the loss of one H atom from adsorbed CH3C(CH2)CH3 to the Ru(10-11) surface, leaving CH3C(CH2)CH2* and H* was studied in harmonic transition-state theory on r2SCAN+rVV10//rev-vdW-DF2 (remark: the same calculation in rev-vdW-DF2 missed its lab check on barriers), where its log10 k_fwd (s⁻¹) at 200 °C equals 11.6, its log10 k_fwd (s⁻¹) at 300 °C equals 11.8, its log10 k_fwd (s⁻¹) at 400 °C equals 12.0, its log₁₀(k_−1/s⁻¹), reverse step, per site with θ = 1 for each reacting adsorbate, T = 300 °C equals 4.0 and its log10 of the reaction probability per incident gas molecule at 300 °C equals 0.0.
Within ωB97M-V//ωB97X-D3(BJ), an intermediate of the gas-phase ligand exchange Rh(acac)(cod) + BH3 → RhH(cod) + BH2OC(CH3)(CHC(CH3)(O)) (singlet, with both the old and the new bonds; acac: acetylacetonate, cod: 1,5-cyclooctadiene) (remark: not checked against measurements) is found to have a ΔH_298 with respect to the isolated reactants of -76.3 kJ mol⁻¹.
gaseous GaBr3(CO) (name: tribromo(carbonyl)gallium) was studied in binary-encounter-Bethe (BEB) theory on Hartree-Fock orbitals with an ωB97M-V threshold (remark: not checked against measurements), where its total electron-impact ionization cross section at 12 eV equals 0.360 Å², its total electron-impact ionization cross section at 15 eV equals 2.80 Å², its total electron-impact ionization cross section at 20 eV equals 6.71 Å², its total electron-impact ionization cross section at 30 eV equals 11.7 Å², its total electron-impact ionization cross section at 50 eV equals 15.6 Å² and its total electron-impact ionization cross section at 70 eV equals 16.2 Å².
A Co-for-Ga substitution in gallium(III) nitride (charge -1, 3 unpaired electrons, no free-carrier scattering, 1e20 defects/cm³) was studied in PBEsol (partly with r2SCAN force constants) + T-matrix and Boltzmann transport (remark: the same calculation in r2SCAN missed its lab check on dopants that give free carriers; the defect's scattering is probably a little low; leaves out scattering by the defect's spin or reorientation), where its average phonon-defect scattering rate at 1 THz equals 0.030 ns⁻¹, its average phonon-defect scattering rate at 1.5 THz equals 0.15 ns⁻¹, its average phonon-defect scattering rate at 2 THz equals 0.48 ns⁻¹, its average phonon-defect scattering rate at 3 THz equals 2.7 ns⁻¹, its average phonon-defect scattering rate at 4 THz equals 15 ns⁻¹ and its average phonon-defect scattering rate at 6 THz equals 29 ns⁻¹.
Within rev-vdW-DF2 on r2SCAN+rVV10 geometries, an isolated Fe atom on unsupported graphene with a carbon divacancy (remark: the same calculation in r2SCAN+rVV10 missed its lab check) is found to have an E_sheet + E_free atom − E_sheet+atom at the most stable site of 5.60 eV and an energy at the global minimum site vs. adatom on the pristine sheet of -5.06 eV.
gaseous WO2I2 (name: diiododioxotungsten) was studied in binary-encounter-Bethe (BEB) theory on Hartree-Fock orbitals with an ωB97M-V threshold (remark: not checked against measurements; Hartree-Fock's electronic state may differ from DFT's), where its total electron-impact ionization cross section at 12 eV equals 0.558 Å², its total electron-impact ionization cross section at 15 eV equals 2.57 Å², its total electron-impact ionization cross section at 20 eV equals 6.29 Å², its total electron-impact ionization cross section at 30 eV equals 11.0 Å², its total electron-impact ionization cross section at 50 eV equals 14.5 Å² and its total electron-impact ionization cross section at 70 eV equals 15.1 Å².
A C atom (bonded to H and 2 O) of intact adsorbed HCOOH on bare (100) face of TiN (coverage 0.86 per nm²) was studied in PBEsol ΔSCF on r2SCAN+rVV10 geometries (remark: its lab check passed, but had no case like this; at best metastable, as a reacted form is lower), where its C 1s core-level binding energy relative to EF (calibrated against one experimental peak) equals 287.44 eV.
Within r2SCAN+rVV10, wurtzite GaN containing 25 at.% iron relative to total cations (stress-free, one quasi-random Ga36Fe12N48 cell) (remark: an electronic state is unsure) is found to have a volume per cation of 22.89 Å³, a c/a ratio of 1.623, an average internal parameter u of 0.3775 and a total magnetization of the cell, spin only, initialized ferromagnetically of 60 μ_B.
Within BEEF-vdW + harmonic transition-state theory on rescaled rev-vdW-DF2 geometries and vibrations, H out-diffusion at Sc-terminated ScSi(010) (axes c < a < b, 1.7 H atoms/nm², from its most stable site up to 2.15 Å deep to that on the surface, no tunneling) (remark: not checked against measurements) is found to have a log10 of the rate coefficient in 1/s at 200 °C of 6.6, a log10 of the rate coefficient in 1/s at 300 °C of 7.8 and a log10 of the rate coefficient in 1/s at 400 °C of 8.6.
The reaction B-O + H2O → B-OH + H-O of one molecule with one B-O bond in Si30B8O72 model of borosilicate glass with four B for every 15 Si (at one 1.36 Å bond picked as typical, with the attacked B bonded to 3 O, and the leaving O to 1 B and 1 Si at an angle of 125° to the bond) was studied in rev-vdW-DF2 on r2SCAN+rVV10 geometries (remark: the same calculation in r2SCAN+rVV10 missed its lab check on reaction energies; the glass is a bond-switching model), where its ΔE_rxn (vs. free molecule + empty glass, negative = favourable) equals -0.09 eV.
Within r2SCAN+rVV10, Al lattice-matched in-plane to an Ir(100) substrate (1 monolayer) is found to have a Φ of 4.94 eV, a nearest-neighbor distance from the first layer to substrate Ir of 2.59 Å, a Bader charge q per atom, first atomic layer of 1.48 e and a magnitude of the Hirshfeld spin moment per top-layer atom of 0.00 μ_B.
Within B2GP-PLYP-D3(BJ)//ωB97X-D3(BJ), the gas-phase dissociative electron attachment e⁻ + Mo(NtBu)(OH)2 → Mo(OH)2 + NtBu⁻ (remark: not checked against measurements; a ground state's spin is unsure) is found to have a thermodynamic threshold energy at 0 K of 5.00 eV.
Within DFT-r2SCAN, oxygen interstitial (O_i) in a-In-Ga-Zn-O with In:Ga:Zn = 3:2:1 (at a site where it rests at charge 0 as a peroxide ion, with O bonded to Zn at 2.10 Å, In at 2.13 Å, In at 2.37 Å, and O bonded to Ga at 2.08 Å, In at 2.27 Å, In at 2.58 Å) (remark: a learned potential made the glass; not checked against measurements, and a related check on crystals missed; one site in one model) is found to have a trap level Et − Ev (0/−2) of 0.55 eV.
the oxidative reaction between the HO2⁻ ion and the Ge–H bond of Ge(SiH3)(OH)2–H (model cluster for SiGe) in aqueous medium (3 further explicit waters, etchant at 1 mol/L, one-step oxidation) was studied in r2SCAN-D4/SMD//B3LYP-D4 (remark: this method missed its lab check), where its Gibbs free energy of association of the separated reactants into the reactant complex at 25 °C equals 2.6 kJ mol⁻¹, its ΔGTS vs. isolated reactants (Ge–O + H–O formation, Ge–H + O–O scission, T = 25 °C) equals 51.9 kJ mol⁻¹ and its ΔG(separated reactants → product complex) at 25 °C equals -377.5 kJ mol⁻¹.
the aqueous species Co(C2H3N3)(H2O)5³⁺ (octahedral, singlet, ligand bound by 1 ring N, protonated at ring N; ligand, in any protonation state: 1,2,4-triazole) was studied in ωB97M-V/SMD//B3LYP-D4 with no outer waters, where its highest occupied molecular orbital (HOMO) energy equals -11.183 eV, its energy of the lowest unoccupied molecular orbital (which may be diffuse) equals -1.415 eV, its ΔG_solv (implicit solvent) equals -1816.7 kJ mol⁻¹ and its dipole moment about the center of mass equals 5.00 D.
The reaction O-H* + Ti(OiPr)4 → O-Ti(OiPr)3* + iPrOH (first ligand exchange) on hydroxylated bixbyite In2O3(111), with 3.4 bridging OH per nm² (1.78 nm² cell) was studied in rev-vdW-DF2//r2SCAN+rVV10 (remark: r2SCAN+rVV10 missed its lab check on barriers), where its surface reaction barrier from the adsorbed reactant, E_act equals 0.42 eV, its transition-state energy relative to the separated reactants equals -1.35 eV, its reverse barrier from the adsorbed products equals 0.92 eV and its overall activation energy, largest rise from any state to a later one, with desorption included equals 1.28 eV.
wurtzite AlN with Lu on 16.7% of the cation sites (stress-free, one quasi-random Al40Lu8N48 cell, lowest unconstrained path found for polarization reversal in 48 formula units) was studied in HSE06 on r2SCAN+rVV10 geometries, where its theoretical bandgap (at the transition state) equals 4.32 eV.
An O atom (bonded to 2 Ga and 1 Zn; 3.90 Å from the defect) at interstitial H (charge +1; as a hydroxyl; nearest metals Ga at 2.4 Å, Zn at 2.4 Å, Zn at 2.6 Å, Ga at 3.2 Å and Zn at 3.4 Å) in amorphous In-Ga-Zn oxide (In:Ga:Zn = 1:3:6) was studied in LAK on r2SCAN geometries (remark: such values missed their lab check; a learned potential made the glass), where its oxygen-17 quadrupolar coupling C_Q equals 5.37 MHz.
the CHNC(CH3)NC* + O* → CNC(CH3)NC* + OH* step on the (111) surface of Rh was studied in optB88-vdW//rev-vdW-DF2 (remark: not checked against measurements), where its reaction energy relative to isolated adsorbed species, without coadsorbate interactions equals -0.03 eV.
the gas-phase dissociative electron attachment e⁻ + InMe(NMe2) → InMe + NMe2⁻ was studied in r2SCAN-D4//ωB97X-D3(BJ) (remark: not checked against measurements), where its thermodynamic threshold energy at 0 K equals 0.66 eV.
Within rev-vdW-DF2, the band of the Mo-O stretch of O bonded to Al and Mo (one mode per cell) at the reacting site after the step O-H* + MoF6 → O-MoF5* + HF on hydroxylated α-Al2O3(0001) (15.3 bridging OH/nm²) (1.4 nm² cell) (remark: the product may have lower forms) is found to have an average length of the stretching bonds of 1.771 Å.
Within harmonic transition-state theory on optB88-vdW//rev-vdW-DF2, the reaction CH3CHCH2* → CH2CHCH2* + H* on Si-terminated PtSi(011) (axes b < a < c) (remark: the same calculation in rev-vdW-DF2 missed its lab check on barriers; no saddle, as the path falls straight to the products) is found to have a log10 k_fwd (s⁻¹) at 200 °C of 1.9, a log10 k_fwd (s⁻¹) at 300 °C of 3.8, a log10 k_fwd (s⁻¹) at 400 °C of 5.2, a log₁₀(k_−1/s⁻¹), reverse step, per site with θ = 1 for each reacting adsorbate, T = 300 °C of 3.6 and a log10 of the reaction probability per incident gas molecule at 300 °C of -0.2.
conversion of surface-bound cyclo[C(CCH)CHCHCHCHCH] to cyclo[C(CCH)CCHCHCHCH] by O adatoms, with OH* as co-product, on Mo(110) was studied in RPBE//rev-vdW-DF2 (remark: not checked against measurements), where its reaction energy relative to isolated adsorbed species, without coadsorbate interactions equals 1.31 eV.
An O atom (bonded to 1 In and 3 Zn at 1.99 to 2.20 Å) (the higher in coupling of 2 such) in a-InZnO (In:Zn = 1:2) (defect-free, quenched sample 1) was studied in r2SCAN with semicore states (remark: such values missed their lab check; a learned potential made the glass; the sign means little, as η is near 1), where its oxygen-17 quadrupolar coupling C_Q equals 2.53 MHz.